DFT results

At the r²SCAN level, Ti4Pt4Pb3Si (Pmm2) shows a cell volume per atom of 19.7 Å^3/atom. According to PBEsol, MAX-phase niobium gallium carbide has an electrical resistivity at 300 K of 20.9 uOhm cm.